formula & space group & system & method & remark & result & experiment \\
\hline
Cr4Ti5GeO18 & P-1 & - & r2SCAN+U & - & calculated direct gap Eg^dir 2.35 eV; calculated electronic band gap Eg with SOC included 2.28 eV & - \\
hexagonal scandium monoselenide & P63/mmc & - & DFT-r2SCAN & - & total magnetic moment per atom 0.00 μB per atom & - \\
monoclinic W4ZrY7N16 & Pm & - & DFT-r2SCAN & - & bulk modulus B 142 GPa & - \\
YAlO3 & P63cm & - & DFT-r2SCAN & - & total magnetic moment per atom 0.00 μB per atom & - \\
monoclinic SbAsTe3 & C2/m & - & r2SCAN+rVV10 & - & volumetric mass density 6.12 g/cm3; decomposition energy (negative if stable) 16 meV per atom; cohesive energy of the solid 2.73 eV atom⁻¹ & - \\
(110)-oriented cubic Al2CuS4 surface & Fd-3m & - & DFT-r2SCAN & - & surface formation energy 0.53 J/m² & - \\
tetragonal KIn4P4F24I & I4 & gap: G0W0 & the Bethe-Salpeter equation (on r2SCAN's bands, from G0W0's gap) & - & calculated excitation energy of the lowest bright exciton (using the G0W0 quasiparticle gap) 5.23 eV & - \\
orthorhombic YGe4 & Cmmm & - & DFT-r2SCAN & - & average interband ε2 from 800 to 2500 nm 51.2; spectrally averaged (700–1350 nm) volume-normalised absorption of a small nanosphere in water 2.6 μm² per μm³; spectrally averaged (400–700 nm) volume-normalised absorption of a small nanosphere in water 10.3 μm² per μm³ & - \\
orthorhombic TiHf2O6 & Pbcn & - & DFT-r2SCAN & - & static relative permittivity 29.9 & - \\
monoclinic AlZnLiS3 & Cc & - & DFT-r2SCAN & without LO-TO splitting & ω_max(Γ) 474 cm^-1 & - \\
tetragonal Be11SrAs2P6 & I-4m2 & - & r2SCAN+rVV10 & - & total magnetic moment per atom 0.00 μB per atom & - \\
tetragonal Al3Ga2CuMo2 & P-4m2 & - & DFT-r2SCAN & - & formation energy per atom -0.29 eV atom⁻¹ & - \\
CoAl(BO3)2 & R-3 & - & r2SCAN+U & - & volumetric mass density 4.28 g/cm3; decomposition energy (negative if stable) 30 meV per atom & - \\
monoclinic Au2SbAsTe2 & P21/c & temperature: 600, bands: hse06, carriers: electrons, doping: 19 & AMSET without the carriers' screening of phonons (r2SCAN's bands fitted to HSE06's, with spin-orbit coupling) & - & electron mobility at 600 K (AMSET) 452 cm2/V·s; second-best-axis μn at 600 K computed with AMSET 299 cm2/V·s; fraction of electron scattering due to polar phonons in the pure crystal at 600 K 72 %; intrinsic electron–polar-phonon scattering rate at 600 K 8.4 per ps; μn from AMSET at 600 K and 10¹⁹ electrons/cm³ 333 cm2/V·s; AMSET n-type conductivity at 600 K for n = 10¹⁹ cm⁻³ 535 S/cm & - \\
trigonal SnGe2Te3 & P3m1 & - & DFT-HSE06 & - & calculated direct gap Eg^dir 0.85 eV & - \\
ZnTiN2 & Pna21 & (320) surface & DFT-r2SCAN & may be polar & surface formation energy 1.85 J/m² & - \\
trigonal NiSiTeO6 & P312 & - & r2SCAN+U & - & mean atomic volume 10.1 A^3/atom & - \\
monoclinic Ni4FeTa2 & C2/m & - & DFT-r2SCAN & - & volumetric mass density 12.36 g/cm3; decomposition energy (negative if stable) 63 meV per atom; cohesive energy of the solid 5.82 eV atom⁻¹; DOS(EF) 0.54 per eV per atom & - \\
hexagonal AlBe4Pt & P63mc & - & DFT-r2SCAN & - & bulk modulus B 164 GPa & - \\
orthorhombic ferric titanate & Cmcm & - & r2SCAN+U & without LO-TO splitting & ω_max(Γ) 784 cm^-1 & - \\
monoclinic Hg3Tl2S4 & C2/c & - & r2SCAN+rVV10 & - & bulk modulus B 28 GPa & - \\
orthorhombic Ca2MgC3O9 & P212121 & - & DFT-r2SCAN & - & formation energy per atom -2.33 eV atom⁻¹ & - \\
(001)-oriented α-tin monoxide surface & - & - & DFT-PBEsol & - & IP 4.34 eV & SnO (P4/nmm): ionisation energy = 4.65 eV (film, p-type, measured in air, photoelectron spectroscopy in air) \\
orthorhombic Zn2MgCaO4 & Cmc21 & - & DFT-HSE06 & - & calculated direct gap Eg^dir 3.72 eV & - \\
rhombohedral MgLi2Se2 & R3m & - & r2SCAN+rVV10 & - & bulk modulus B 36 GPa & - \\
Cu3GaSe4 & Pmn21 & - & DFT-r2SCAN & - & total magnetic moment per atom 0.00 μB per atom & - \\
pyrochlore yttrium hafnate & - & - & DFT-r2SCAN & the crystal is unstable & driving force (−ΔE) for reaction with solid Si 0.14 eV per Si atom & - \\
(010)-oriented orthorhombic copper(I) vanadate surface & Pmn21 & - & DFT-r2SCAN & - & IP 4.70 eV & - \\
CuSc2InS4 & R3m & - & DFT-r2SCAN & - & bulk modulus B 62 GPa & - \\
Pd5P8S2 & P21/c & carriers: electrons & DFT-HSE06 & - & minimum eigenvalue of the electron effective mass tensor at the HSE06 level 0.36 mₑ; HSE06 conduction-band effective mass in the heavy-mass direction 2.10 mₑ; HSE06 electron DOS mass 1.37 mₑ; assured HSE06 electron DOS effective mass 1.37 mₑ; Nv*K* (electrons, HSE06) 4.1; assured electron complexity factor (HSE06) 4.1 & - \\
monoclinic Nb2Cs3SbO6F6 & P2/c & - & DFT-r2SCAN & - & mean atomic volume 16.7 A^3/atom & - \\
tetragonal Fe2KP2 & I4/mmm & j: 1.2, double counting: fixed, bands: r2scan, kelvin: 600 & r2SCAN+DMFT at 600 K with J = 1.2 eV and a fixed double counting & - & resistivity change with the assumed scattering rate scaled by 0.1 20 %; paramagnetic DMFT electronic thermal conductivity at 600 K 6.2 W/m·K & - \\